* reaction of RhCl(PF3)2 with SiH2Cl2 to form Rh(SiHCl2)(PF3)2 and HCl in the gas phase: transition-state theory with Eckart tunneling on r2SCAN-D4//ωB97X-D3(BJ) (remark: not checked against measurements; overstated, as the saddle lies below the reactants) base-10 logarithm of the limiting high-pressure rate constant k_∞ in cm³ molecule⁻¹ s⁻¹ at 100 °C -12.5, base-10 logarithm of the limiting high-pressure rate constant k_∞ in cm³ molecule⁻¹ s⁻¹ at 200 °C -13.0